Calculated properties

When the (10-10) surface plane of CdZn2S2Se in P63mc (film 3.4 angstroms in thickness) is calculated with r²SCAN+SOC (remark: doubtful: it includes the strain energy of another functional's geometry), the surface formation energy is 0.32 J m-2.

We ran PET-MAD-S 1.6 (machine-learned potential) on the (100) surface plane of PtB in I4/mmm (film 5.7 angstroms in thickness) and found that its surface formation energy is 2.15 J m-2.

We ran HSE06 on the (001) surface plane of BaIn4Ge2 in P42/mnm (film 11.2 angstroms in thickness) (remark: doubtful: it includes the strain energy of another functional's geometry) and found that its surface formation energy is 0.41 J m-2.

We ran N12 on the (001) surface plane of SrRh2As2 in P21/c (film 16.7 angstroms in thickness) (remark: doubtful: it includes the strain energy of another functional's geometry) and found that its surface formation energy is 0.91 J m-2.

When the (010) surface plane of Ba4Ag2O in P21/m (film 11.7 angstroms in thickness) is calculated with SevenNet-0 (machine-learned potential), the surface formation energy is 0.08 J m-2.

When the (100) surface of Ti2Mo3 in C2/m (6.3 Å film) is calculated with WC (remark: doubtful: it includes the strain energy of another functional's geometry), the surface formation energy is 2.54 J m-2.

When the (100) surface plane of LaAuInGa2 in Imm2 (film 6.5 angstroms in thickness) is calculated with LDA (remark: doubtful: it includes the strain energy of another functional's geometry), the surface formation energy is 1.19 J m-2.

When the (010) surface plane of TlCNS in Pbcm (film 13.3 angstroms in thickness) is calculated with PBEsol, the surface formation energy is 0.15 J m-2.

We ran vdW-DF3-opt1 on the (100) surface of BaBiS2F in P4/nmm (6.3 Å film) (remark: doubtful: it includes the strain energy of another functional's geometry) and found that its surface formation energy is 0.76 J m-2.

We ran HSEsol on the (110) surface plane of Ti3GeC in Cmcm (film 9.1 angstroms in thickness) (remark: doubtful: it includes the strain energy of another functional's geometry) and found that its surface formation energy is 2.86 J m-2.

When the (100) surface plane of BeZnS2 in Pna21 (film 6.2 angstroms in thickness) is calculated with LDA (remark: doubtful: it includes the strain energy of another functional's geometry), the surface formation energy is 0.63 J m-2.

We ran r2SCAN on the (11-20) surface plane of RuCo5Ni in R3m (film 5.0 angstroms in thickness) and found that its surface formation energy is 2.51 J m-2.